Computed values

Ti₂Ir₂SiGe [P6̄m2] was studied in r2SCAN, where its density equals 10.97 g/cm³, its mean distance to the nearest neighbour equals 2.560 Å, its lattice constant a equals 4.210 Å, its lattice constant c equals 5.726 Å, its mean distance from Ge to its 3 nearest neighbours equals 2.431 Å and its mean distance from Si to its 3 nearest neighbours equals 2.431 Å.
Within r2SCAN, Sc₂ZrNiCu₂Al₃ [Amm2] is found to have a density of states within about 0.4 eV of the Fermi level of 0.620 states/eV per atom.
Within r2SCAN, a V_Zr[0] center in Hf₃ZrO₈ [Pm] (48-site supercell) (remark: doubtful) is found to have a net spin moment of the cell of 4 μB and a largest spin moment on one atom of 0.814 μB.
Within HSE06, a (110)-oriented surface of TlCl [Fm3̄m] (film thickness 11.2 Å) is found to have an electron affinity of 2.8 eV.